Simulation summary

At the hybrid DFT (HSE06) level, an aluminum-on-zirconium substitution complexed with a strontium-on-zirconium substitution in monoclinic ZrO2 (charge-state-specific ground-state geometry) (remark: not checked against measurements) shows a lowest principal elastic dipole moment at charge -3 and E_F = E_v (positive sign: defect expands the lattice) of 1.5 eV, a second-largest principal value of the elastic dipole tensor P_ij at q = -3 with the Fermi level at the valence band edge (positive sign for expansion) of 5.4 eV and a largest principal value of the elastic dipole tensor in charge state -3 with the Fermi level at the VBM (positive for lattice expansion) of 25.3 eV.

At the DD-r²SCAN level, an arsenic-on-silicon substitution complexed with a missing silicon atom in 4H-SiC (charge-state-specific ground-state geometry) (remark: not checked against measurements) shows a lowest principal elastic dipole moment at charge -2 and E_F = E_v (positive sign: defect expands the lattice) of 3.0 eV, a second-largest principal value of the elastic dipole tensor P_ij at q = -2 with the Fermi level at the valence band edge (positive sign for expansion) of 7.8 eV and a largest principal value of the elastic dipole tensor in charge state -2 with the Fermi level at the VBM (positive for lattice expansion) of 15.0 eV.

According to hybrid DFT (HSE06), a sulfur substitutional complexed with a selenium substitutional in c-Si (charge-state-specific ground-state geometry) has a minimum principal component of the elastic dipole tensor for q = 0 (positive = expansive) of -0.1 eV, an intermediate eigenvalue of the elastic dipole tensor in charge state 0 (positive for lattice expansion) of -0.1 eV and a largest principal value of the elastic dipole tensor in charge state 0 (positive for lattice expansion) of 5.9 eV.

At the DD-r²SCAN level, a magnesium-on-aluminum substitution complexed with a magnesium-on-aluminum substitution in θ-Al2O3 (charge-state-specific ground-state geometry) (remark: the supercell may bias an open shell's anisotropy; not checked against measurements) shows a minimum principal component of the elastic dipole tensor for q = 0 (positive = expansive) of 12.2 eV, an intermediate eigenvalue of the elastic dipole tensor in charge state 0 (positive for lattice expansion) of 17.1 eV and a largest principal value of the elastic dipole tensor in charge state 0 (positive for lattice expansion) of 21.4 eV.